DFT results

When AsCa$_{3}$Sb [Pmm2] (+2% equibiaxial strain in (001)) is calculated with B3LYP, the computed band gap is 1.76 eV. We ran PBEsol+D3(BJ) on GeN$_{2}$OSi [P2$_{1}$] and found that its computed band gap is 3.62 eV. When Al$_{5}$GaP$_{6}$ [Cm] is calculated with rSCAN, the computed band gap is 2.17 eV. When Pb$_{4}$S$_{3}$SnTe$_{2}$ [I4mm] (+1.5% equibiaxial strain in (001)) is calculated with DFT (LDA) (remark: doubtful: the gap is so narrow that the bands may be crossed or inverted), the computed band gap is 0.13 eV.